Ge4 Ni1 Pt3 Si4 [#123] by r2SCAN+rVV10 (remark: doubtful: it includes the strain energy of another functional's geometry) -> mixing energy relative to NiSiGe and PtSiGe in the P4/mmm structure 11.96 meV/atom
Ni3PtSi4Ge4 [I4/mmm] by HSE (remark: doubtful: it includes the strain energy of another functional's geometry) -> mixing energy relative to NiSiGe and PtSiGe in the P4/mmm structure 7.762 meV/atom